AuPbO$_{2}$ (P6$_{3}$/mmc, no. 194) (-1.6% axial strain in the [0001] direction) was studied in GGA-PBE, where its density of states within about 0.2 eV of the Fermi energy equals 0.365 states/eV per atom, its energy relative to the unstrained structure equals 1.687 meV per atom and its applied uniaxial stress (σ > 0 for tension) equals -1.804 GPa.
Within GGA-PBE, TaCr$_{3}$Si$_{4}$ (R3, no. 146) is found to have a density of states within about 0.2 eV of the Fermi energy of 0.868 states/eV per atom.
RbScCuN$_{2}$ (P-4m2, no. 115) was studied in r²SCAN, where its density of states within about 0.2 eV of the Fermi energy equals 0.175 states/eV per atom, its spin polarization P close to the Fermi level equals 34.74 % and its largest atomic spin magnetic moment equals 0.368 μB.
LiPtCd$_{2}$ (Fm-3m, no. 225) was studied in r²SCAN, where its density of states within about 0.2 eV of the Fermi energy equals 0.309 states/eV per atom and its average band velocity magnitude at E$_{F}$ equals 10.80 10⁵ m/s.
HfTaNb$_{2}$N$_{4}$ (C2/m, no. 12) (-1% axial strain in the [100] direction) was studied in GGA-PBE, where its density of states within about 0.2 eV of the Fermi energy equals 0.320 states/eV per atom, its energy relative to the unstrained structure equals 1.082 meV per atom and its applied uniaxial stress (σ > 0 for tension) equals -2.846 GPa.
La$_{2}$Ir$_{2}$Ga$_{3}$Sb$_{3}$ (Cm, no. 8) (ε$_{biax}$ = +2% in the (001) plane, all other strains zero) was studied in vdW-DF-cx, where its density of states within about 0.2 eV of the Fermi energy equals 0.365 states/eV per atom.
Within LDA (VWN), Y$_{2}$Pd$_{2}$Pb (P4/mbm, no. 127) (keeping the Lu$_{2}$Pd$_{2}$Pb lattice) is found to have a density of states within about 0.2 eV of the Fermi energy of 0.560 states/eV per atom.
Within r2SCAN+rVV10, GeSiCSn (R3m, no. 160) is found to have a density of states within about 0.2 eV of the Fermi energy of 0.336 states/eV per atom and an average band velocity magnitude at E$_{F}$ of 8.723 10⁵ m/s.
CaGaN (P4/nmm, no. 129) (+1.6% biaxial strain parallel to (001)) was studied in LAK, where its density of states within about 0.2 eV of the Fermi energy equals 0.141 states/eV per atom.
Within optB88-vdW, a 2D slab of CoBr$_{2}$ is found to have a density of states within about 0.2 eV of the Fermi energy of 0.841 states/eV per atom, a spin polarization P close to the Fermi level of -54.43 % and a largest atomic spin magnetic moment of 2.377 μB.
Within LDA (VWN), BiNbSe$_{4}$ (P-6m2, no. 187) (-3.6% biaxial strain parallel to (0001)) is found to have a density of states within about 0.2 eV of the Fermi energy of 0.848 states/eV per atom.
Fe4N (Pm-3m) (+1% uniaxial strain along [001], other dimensions held) was studied in GGA-PBEsol (remark: doubtful), where its density of states within about 0.2 eV of the Fermi energy equals 1.268 states/eV per atom.